Zr3RhPd2Al3 (P-62m, hexagonal)
functional: r²SCAN
CIE 1976 lightness: 79
CIELAB a* (+ red, − green): 0.00
CIE b*: 4
chroma (C*ab): 4

Sc5ZrNi6 (Cmmm, orthorhombic)
functional: r²SCAN
N(EF): 0.68 per eV per atom

Ba2GeSe4 (P21/m)
functional: HSE
calculated band-gap energy: 2.35 eV

MgNi2IrB (P4/mmm, tetragonal)
functional: r²SCAN
mean Bader atomic volume of magnesium: 5.3 Å^3
mean Bader atomic volume of nickel: 13.3 Å^3
mean Bader atomic volume of iridium: 21.7 Å^3
mean Bader atomic volume of boron: 6.6 Å^3